Computed values

| Compound | Symmetry | System | Method | Remark | Result |
|---|---|---|---|---|---|
| rhombohedral Ti2TaNbC3 | R3m, no. 160 | (11-20) surface plane, 6.2 Å film | DFT-HSE06 | - | density of states within about 0.2 eV of the Fermi level 0.354 states/eV per atom |
| tetragonal BaZn2Sb2 | P4/nmm, no. 129 | (100) surface plane, 12.6 Å film | DFT (LDA) | doubtful | density of states within about 0.2 eV of the Fermi level 0.383 states/eV per atom |
| rhombohedral MgNi4P2 | R-3m, no. 166 | (10-11) surface plane, 9.7 Å film | SOGGA | - | density of states within about 0.2 eV of the Fermi level 0.594 states/eV per atom |
| monoclinic ScTaO4 | P2/m, no. 10 | neutral Ta antisite on the Sc site (TaSc), 24-atom cell, from the pure elements | PET-OMat-S+D3(BJ) (machine-learned potential) | - | formation energy 3.77 eV |
| tetragonal NiZnAl4 | I4_1/amd, no. 141 | (110) surface plane, 10.2 Å film | DFT (LDA) | - | density of states within about 0.2 eV of the Fermi level 0.413 states/eV per atom |
| Sc3Ni2In4 | P-6 | Cd substituting for In (11-fold site), 1 in 12 | DFT-r2SCAN | - | density of states within about 0.4 eV of the Fermi level 0.396 states/eV per atom |
| cubic MnNi2Zn | Fm-3m, no. 225 | Au dopant on a Ni site (AuNi), 1 in 16 | DFT-PBEsol | - | lattice constant a 5.730 Å; mean distance from the doped site to its 8 nearest neighbours 2.568 Å; change in volume per atom 2.269 % |
| tetragonal HfMoN | P4/nmm, no. 129 | - | DFT-PBEsol | - | elastic constant C33 492.7 GPa; elastic constant C44 122.8 GPa; Poisson's ratio (Hill average) 0.264; longitudinal speed of sound in a polycrystal 6.210 km/s; transverse speed of sound in a polycrystal 3.518 km/s; elastic Debye temperature 496.5 K |